## ordered Hf$_{0.5}$Zr$_{0.5}$Ag in P4mm
DFT (PBEsol) results
atomic volume: 19.1 Å³ per atom

## WTa$_4$ in R$\bar{3}$m
OFR2 results
atomic volume: 17.3 Å³ per atom

## Cd2Pb2SeTe3 in P3m1
BEEF-vdW results
atomic volume: 41.2 Å³ per atom

## Ti6WMoC4 in R3m
DFT (PBEsol) results
atomic volume: 12.6 Å³ per atom

## Sr$_2$CN$_2$BrI in Cm
DFT (PBEsol) results
atomic volume: 24.6 Å³ per atom

## Hf2GaAl in Fm-3m
r2SCAN meta-GGA results
atomic volume: 18.5 Å³ per atom

## Pb$_4$SSe$_2$Te in Pmm2
rev-vdW-DF2 results
atomic volume: 31.5 Å³ per atom

## AlZnCu$_4$ in C2/m, -0.75% isotropic strain within the (100) plane
DFT (PBEsol) results
atomic volume: 12.0 Å³ per atom